DFT results

r²SCAN predicts that Bi₃Sc₄Se (Cmmm, No. 65) has a crystallographic density D_x of 7.22 g/cm3, a decomposition energy (negative if stable) of 46 meV atom⁻¹, a cohesion energy of 4.24 eV per atom and a Fermi-level density of states of 0.34 per eV per atom.
When BiIrS (P213) is measured, the density is 12.41 g/cm³ (pyrite type, 298 K, ordered, X-ray density). r²SCAN predicts that BiIrS (P213) has a crystallographic density D_x of 12.15 g/cm3, a decomposition energy (negative if stable) of -29 meV atom⁻¹ and a cohesion energy of 4.44 eV per atom.
r2SCAN+rVV10 predicts that RbTe (P63/mmc) has a crystallographic density D_x of 3.91 g/cm3, a decomposition energy (negative if stable) of 58 meV atom⁻¹, a cohesion energy of 2.63 eV per atom and a Fermi-level density of states of 0.84 per eV per atom.
r2SCAN+rVV10 predicts that AlHg₂CuSe₄ (I4̄, No. 82) has a crystallographic density D_x of 6.75 g/cm3, a decomposition energy (negative if stable) of 7 meV atom⁻¹ and a cohesion energy of 3.01 eV per atom.
r²SCAN predicts that Os₇B₃ (P6₃mc, No. 186) has a crystallographic density D_x of 19.33 g/cm3, a decomposition energy (negative if stable) of 259 meV atom⁻¹, a cohesion energy of 7.44 eV per atom and a Fermi-level density of states of 0.59 per eV per atom.
r²SCAN predicts that Ti₂Hf (P6/mmm, No. 191) has a crystallographic density D_x of 7.93 g/cm3, a decomposition energy (negative if stable) of -17 meV atom⁻¹, a cohesion energy of 5.26 eV per atom and a Fermi-level density of states of 0.57 per eV per atom.
In experiments on Zn3V2O8 (Cmce), the density is 5 g/cm³. r²SCAN gives trizinc divanadate (Cmce, No. 64) a crystallographic density D_x of 4.91 g/cm3, a decomposition energy (negative if stable) of -1 meV atom⁻¹ and a cohesion energy of 4.93 eV per atom.
Measurements on InBa2SbO6 (tetragonal) find a density of 7.33 g/cm³. r2SCAN+rVV10 predicts that double perovskite InBa₂SbO₆ has a crystallographic density D_x of 7.15 g/cm3, a decomposition energy (negative if stable) of -90 meV atom⁻¹ and a cohesion energy of 5.19 eV per atom.
Experimentally, K2Ti6O13 (C2/m) has a density of 3.3 g/cm³ (single crystal, whisker). r²SCAN predicts that jeppeite (potassium hexatitanate) has a crystallographic density D_x of 3.57 g/cm3, a decomposition energy (negative if stable) of -21 meV atom⁻¹ and a cohesion energy of 6.38 eV per atom.
r²SCAN predicts that Tc₃Sm₂Si₄ (P2₁/c, No. 14) has a crystallographic density D_x of 7.85 g/cm3, a decomposition energy (negative if stable) of 27 meV atom⁻¹ and a Fermi-level density of states of 0.43 per eV per atom.
As measured, Mn2TiO4 (Fd-3m) has a density of 4.49 g/cm³ (β, cubic spinel, X-ray density). r2SCAN+U predicts that spinel Mn2TiO4 (Fd-3m) has a crystallographic density D_x of 4.53 g/cm3 and a decomposition energy (negative if stable) of 26 meV atom⁻¹.
r2SCAN+rVV10 predicts that bismuth oxyselenide (I4/mmm, No. 139) has a crystallographic density D_x of 9.55 g/cm3, a decomposition energy (negative if stable) of -69 meV atom⁻¹ and a cohesion energy of 3.78 eV per atom.